Simulation summary

At the DFT (PBEsol) level, substitutional Au on the Co site (site 1 of 5) in trigonal Fe3Co5 (P3m1, #156) (20% Au) (remark: doubtful) shows a net spin magnetic moment per cell of 13.79 μ_B.

According to DFT (r2SCAN), As substituting for O (site 1 of 4) in CaGe2O5 (Pbam) (1 in 20) has a net spin magnetic moment per cell of 1 μ_B and a maximum local spin moment of 0.409 μ_B.

At the sX-LDA level, a neutral vacancy on the In sublattice (site 3 of 3) in a sheet of ordered In0.875Ga0.125Se (32-atom cell) (remark: doubtful) shows a net spin magnetic moment per cell of 0.000 μ_B and a maximum local spin moment of 0.000 μ_B.

At the r2SCAN+rVV10 level, substitutional Br on the I site (site 1 of 4) in monoclinic Rb2FeI4 (P2_1, #4) (1 in 16) shows a net spin magnetic moment per cell of 16 μ_B and a maximum local spin moment of 3.511 μ_B.

According to DFT (r2SCAN), substitutional Lu on the Hf site in rhombohedral MnHfF6 (R-3, #148) (1 in 4) has a net spin magnetic moment per cell of 19 μ_B and a maximum local spin moment of 4.453 μ_B.

At the DFT (r2SCAN) level, Ge substituting for In (next to 1 As and 3 P) in In2Ga4PAs5 (P3m1) (1 in 8) (remark: doubtful) shows a net spin magnetic moment per cell of 0.334 μ_B and a maximum local spin moment of 0.046 μ_B.

According to DFT (PBEsol), a neutral vacancy on the Ni sublattice in tetragonal PtPdNi2 (P4/mmm, #123) (32-atom cell) (remark: doubtful) has a net spin magnetic moment per cell of 16.1 μ_B.

According to DFT (r2SCAN), substitutional vanadium on the Al site (4-fold site) in rhombohedral tetraaluminium tricarbide (1 in 36) has a net spin magnetic moment per cell of 2 μ_B and a maximum local spin moment of 1.391 μ_B.

At the rVV10 level, substitutional Ga on the Hg site (site 1 of 2) in monoclinic Hg3ZrSe2Cl6 (P2_1/c, #14) (8.33% Ga) shows a net spin magnetic moment per cell of 1 μ_B and a maximum local spin moment of 0.218 μ_B.

At the DFT (r2SCAN) level, substitutional Co on the Al site in beta-silver aluminium oxide (1 in 8) shows a net spin magnetic moment per cell of 4 μ_B and a maximum local spin moment of 2.880 μ_B.

At the r2SCAN+rVV10 level, Fe substituting for V in TiVO4 (Pca21) (1 in 8) shows a net spin magnetic moment per cell of 11 μ_B and a maximum local spin moment of 3.999 μ_B.

According to rev-vdW-DF2, substitutional Sb on the Te site in hexagonal ordered GaTe0.5Se0.5 (P-6m2, #187) (1 in 8) (remark: doubtful) has a net spin magnetic moment per cell of 0.229 μ_B and a maximum local spin moment of 0.013 μ_B.

At the DFT (PBEsol) level, substitutional Zn on the B site in cubic CuBC4N4 (copper(I) tetracyanoborate) (P-43m, #215) (1 in 4) shows a net spin magnetic moment per cell of 0.999 μ_B and a maximum local spin moment of 0.196 μ_B.

At the DFT (PBEsol) level, substitutional Sb on the Al site (12-fold site) in cubic Fe5Al8 (I-43m, #217) (1 in 16) (remark: doubtful) shows a net spin magnetic moment per cell of 13.95 μ_B.

According to DD-RSH-CAM, Fe substituting for Si in BaCa2MgSi2O8 (P-3) (1 in 6) has a net spin magnetic moment per cell of 4 μ_B.

According to DFT (PBEsol), F substituting for O (site 2 of 2) in Mg5VO6 (C2/m) (1 in 18) has a net spin magnetic moment per cell of 9.926 μ_B and a maximum local spin moment of 2.525 μ_B.

According to DFT (PBEsol), substitutional Au on the Zn site (site 2 of 6) in rhombohedral MgZn6Se5Te2 (R3m, #160) (1 in 18) (remark: doubtful: the moment doesn't fit the electron count, so bands are partly filled on this k-mesh) has a net spin magnetic moment per cell of 0.555 μ_B and a maximum local spin moment of 0.070 μ_B.

According to r2SCAN+D3(BJ)-ATM, substitutional Se on the O site (site 3 of 3) in triclinic Ba2LaRuO6 (P-1, #2) (1 in 24) (remark: not the ground state) has a net spin magnetic moment per cell of 12 μ_B and a maximum local spin moment of 1.806 μ_B.

According to DFT (r2SCAN), Ni substituting for Cd in CdIn2O4 (I41/amd) (1 in 4) (remark: doubtful: the run may have ended in a false, metastable or unconverged electronic or spin state) has a net spin magnetic moment per cell of 2.074 μ_B and a maximum local spin moment of 1.683 μ_B.

At the TM level, Ge substituting for Ga in Ba3Ga3Si2TaO14 (P321) (1 in 6) shows a net spin magnetic moment per cell of 1 μ_B and a maximum local spin moment of 0.277 μ_B.

According to r2SCAN+D3(BJ)-ATM, a neutral Se antisite on the Sn site (next to 4 S and 2 Se) in monoclinic VSn3S6Se2 (Cm, #8) (24-atom cell) has a net spin magnetic moment per cell of 2 μ_B and a maximum local spin moment of 1.658 μ_B.

According to DFT (r2SCAN), substitutional Si on the P site (site 1 of 8) in monoclinic ordered Ga0.625Al0.375P (Pm, #6) (1 in 16) (remark: doubtful: the moment doesn't fit the electron count, so bands are partly filled on this k-mesh) has a net spin magnetic moment per cell of 0.527 μ_B and a maximum local spin moment of 0.113 μ_B.

At the r2SCAN+D4 level, substitutional Cl on the Te site (site 5 of 7) in rhombohedral ordered CdSe0.125Te0.875 (R3m, #160) (14.3% Cl) (remark: doubtful) shows a net spin magnetic moment per cell of 0.111 μ_B and a maximum local spin moment of 0.035 μ_B.

At the ωB97X level, Cu substituting for B in w-BN (P63mc) (1 in 24) shows a net spin magnetic moment per cell of 2 μ_B and a maximum local spin moment of 0.788 μ_B.